First-principles data

With r²SCAN+rVV10, we obtain for K3Tb2BiTe6 (C2/m) (remark: 4f levels left out) a calculated least direct gap of 2.56 eV.

With HSE06, we obtain for monoclinic PbWF5 (C2/c) a calculated least direct gap of 2.66 eV.